MnPS₃ (C2/m), 2D slab, 1L
functional: r²SCAN+rVV10
remark: not the ground state
cleaving energy: 0.26 J/m^2

SnGeSe₄ (P2/m), 2D slab, 2 layers thick
functional: PBE+D3(BJ)
cleaving energy: 0.38 J/m^2

Sb₄Se₃Te₃ (C2/m), 2D slab, 1L
functional: r²SCAN+D3(BJ)
cleaving energy: 0.32 J/m^2

ScSbSe₂Te (R3m), 2D slab, 2 layers thick
functional: PBE+D3(BJ)
cleaving energy: 0.47 J/m^2

BiSbSeTe2 (C2/m), sheet, 2 layers
functional: PBEsol+D3(BJ)
cleaving energy: 0.75 J/m^2

SnPtS₂Se₂ (Pm), 2D slab, 1L
functional: PBE+D3(BJ)
cleaving energy: 0.46 J/m^2

ScSbSeTe₂ (R3m), 2D slab, 2 layers thick
functional: PBE+D3(BJ)
cleaving energy: 0.75 J/m^2

BAs (P63/mmc), sheet, 2 layers
functional: DFT (LDA)
cleaving energy: 0.16 J/m^2

monoclinic GeP, 2D slab, 1L
functional: rev-vdW-DF2
cleaving energy: 0.40 J/m^2

HfZrSe₂Te₂ (Pm), 2D slab, 1L
functional: PBE+D3(BJ)
cleaving energy: 0.47 J/m^2

HfSSe (C2/m), 2D slab, 2 layers thick
functional: r²SCAN+D3(BJ)
cleaving energy: 0.33 J/m^2

Bi₄SeTe₅ (Pm), 2D slab, 1L
functional: PBE+D3(BJ)
cleaving energy: 0.44 J/m^2

Hf₂VSe₆ (C2/m), 2D slab, 1L
functional: PBE+D3(BJ)
cleaving energy: 0.47 J/m^2

In₂GaSeS₃ (P3m1), 2D slab, 2 layers thick
functional: r²SCAN+D3(BJ)
cleaving energy: 0.29 J/m^2

Ga₃TeSe₂ (Cm), 2D slab, 2 layers thick
functional: PBE+D3(BJ)
cleaving energy: 0.31 J/m^2

HfSTe (P3m1), sheet, 4 layers
functional: PBE+D3(BJ)
cleaving energy: 0.45 J/m^2

1T-HfSe2 (P-3m1), sheet, 3 layers
functional: PET-OMat-S+D3(BJ) (machine-learned potential)
cleaving energy: 0.45 J/m^2

VSeTe (P3̄m1), 2D slab, 3 layers thick
functional: PBE+D2
remark: doubtful: it includes the strain energy of another functional's geometry
cleaving energy: 0.43 J/m^2

ZnGe₂SiTe₂ (R3m), 2D slab, 2 layers thick
functional: DFT (LDA)
cleaving energy: 0.50 J/m^2

HfZrSe₄ (C2/m), 2D slab, 2 layers thick
functional: DFT (LDA)
cleaving energy: 0.31 J/m^2

WSSe (P3̄m1), 2D slab, 4 layers thick
functional: PBE+D3(BJ)
cleaving energy: 0.57 J/m^2

SnO (Pmn2₁), 2D slab, 3 layers thick
functional: rVV10
cleaving energy: 0.42 J/m^2

rhombohedral WS₂, 2D slab, 2 layers thick
functional: DFT (LDA)
cleaving energy: 0.20 J/m^2

graphite (C) (P6₃/mmc), 2D slab, 1L
functional: optB88-vdW
remark: doubtful
cleaving energy: 0.46 J/m^2

hexagonal GaS, 2D slab, 3 layers thick
functional: PET-OMAD-S+D3(BJ) (machine-learned potential)
cleaving energy: 0.45 J/m^2

HfSnSe2Te2 (P2/m), sheet, 2 layers
functional: rVV10
cleaving energy: 0.36 J/m^2

WMoS4 (Cm), sheet, 1 layer
functional: PBE+D3(BJ)
cleaving energy: 0.54 J/m^2

1T-PtSe₂, 2D slab, 1L
functional: DFT (LDA)
cleaving energy: 0.43 J/m^2

BiSbSe3 (R3m), sheet, 1 layer
functional: PBEsol+D3
cleaving energy: 0.55 J/m^2

hexagonal GaTe (P63/mmc), sheet, 1 layer
functional: PBE+D3(BJ)
cleaving energy: 0.31 J/m^2

Hf₂ZrTiS₈ (P2/m), 2D slab, 1L
functional: r²SCAN+D3(BJ)
cleaving energy: 0.35 J/m^2

Sb₂S₃ (C2/m), 2D slab, 2 layers thick
functional: PET-OMAD-S+D3(BJ) (machine-learned potential)
cleaving energy: 0.55 J/m^2